Compound, Symmetry, Case, Functional, Remark, Result
RbAgCuBr4, P4/nmm, -, r2SCAN, -, formation energy -0.8 eV per atom
SnSi3, Cmcm, -, PBEsol, -, transverse speed of sound in a polycrystal 3.600 km/s; elastic Debye temperature 416.5 K
GePbC2, P-6m2, -, r²SCAN+rVV10, -, mean electron effective mass 0.13 electron masses
CsLiCrO4, F-43m, +3% biaxial strain in the (111) plane, r²SCAN+rVV10, doubtful, hole mass (harmonic mean over directions) 2.583 m_e
LaAl4, I4/mmm, on the lattice of SrAl4, RPBE, -, lowest optical phonon at the zone centre (negative if imaginary) 79.57 cm⁻¹
Hf2MoN3, I4/mmm, -, r2SCAN, doubtful, density of states within about 0.2 eV of the Fermi level 0.387 states/eV per atom
Na3Li2F5, R-3m, -, PBEsol, -, lattice constant a 3.094 Å; lattice constant c 38.37 Å; density 2.786 g/cm³; mean distance to the nearest neighbour 2.168 Å
AlN, -, +2.4% uniaxial strain along [0001], MEAM (force field), -, "energy relative to the unstrained cell 4.604 meV/atom; uniaxial stress, positive in tension 6.036 GPa"